DFT results

According to transition-state theory on optB88-vdW//r2SCAN+rVV10, HfCl4 adsorbed on a full inhibitor layer of trimethoxy(propyl)silane (bound by Si(nPr)(OMe)3 + H* → SiC5H13O2* + CH4O; 2.8 per nm²), less one molecule per cell, on a-SiO2 with a surface OH coverage of 4.1 per nm² (1.45 nm² of surface per supercell) (remark: not checked against measurements; one patch of a glass that a learned potential made; the slab has a lower form; with estimated vibrations) has a k_B T² d ln k_des/dT for molecular desorption at 250 °C of 1.35 eV, a 150 °C rate constant for desorption as the intact molecule, as log10(k/s⁻¹) of 1.5, a 250 °C rate constant for desorption as the intact molecule, as log10(k/s⁻¹) of 4.6 and a 350 °C rate constant for desorption as the intact molecule, as log10(k/s⁻¹) of 6.7.